{"formula": "tetragonal SrZrAu2", "sg": "#123", "case": "lattice parameters set to SrZrPd2 values", "xc": "r2SCAN", "mean distance to the nearest neighbour [Å]": 2.974, "mean distance from the Au site to its 5 nearest neighbours [Å]": 2.900}